DFT results

Calculations on the decomposition of SiI2OCH(CH3)2* into CH3CH(CH3)O* + SiI2* on the Si-terminated (021) facet of TiSi2 in the C49 structure (cell axes a < c < b) with rev-vdW-DF2 (remark: not checked against measurements; an adsorbate has partly split) yield a reaction energy (each species adsorbed separately) of -0.62 eV. With r2SCAN+rVV10, we obtain for an antiparallel bilayer of PtSe2 on HfSe2 with its upper layer shifted 5/12 of the cell's long diagonal from AbC CbA stacking (sites lettered from the bottom, anions in capitals, strained to a common lattice, AbC AcB is at 1/3) (remark: not checked against measurements) an energy relative to AbC AcB stacking of 11.41 meV per unit cell, an interlayer spacing between the facing atomic planes of 3.176 Å and an electrostatic potential step (vacuum above minus below) of -28.6 mV.